DFT results

Formula & Space group & Case & experimental value & Functional & Result \\
\hline
Ga4TeSeS2 & - & 2D form, uniaxial Δa/a0 = +0.75%, with a the shortest lattice vector & - & PBEsol & unit-cell parameter a 3.782 Å; lattice constant b 6.446 Å; average nearest-neighbor distance ⟨dNN⟩ 2.409 Å; height difference Δz between the highest and lowest atoms 5.027 Å; minimum first-shell coordination distance d_min of Te 2.615 Å; longest Te–X distance (X = first-shell neighbor) 2.629 Å \\
Ni4Co4N & I4/mmm & +2.4% axial strain in the [001] direction & - & PBEsol & unit-cell parameter a 4.953 Å; cell parameter along the c axis 7.369 Å; mass density 8.902 g/cm³; average nearest-neighbor distance ⟨dNN⟩ 1.988 Å; minimum first-shell coordination distance d_min of Ni 1.892 Å; longest Ni–X distance (X = first-shell neighbor) 2.543 Å \\
CS2 & Pbcn & at 1 GPa & CS2 (phase not stated) at ambient pressure: density = 1.5539 g/cm³ (157.5 K) & HSE06+D3 & unit-cell parameter a 5.767 Å; lattice constant b 7.511 Å; cell parameter along the c axis 7.034 Å; mass density 1.660 g/cm³; average nearest-neighbor distance ⟨dNN⟩ 1.540 Å; minimum first-shell coordination distance d_min of C 1.540 Å \\
TiWSe4 & Cmmm & - & - & r2SCAN & unit-cell parameter a 8.644 Å; lattice constant b 8.838 Å; cell parameter along the c axis 3.473 Å; mass density 6.854 g/cm³; average nearest-neighbor distance ⟨dNN⟩ 2.493 Å \\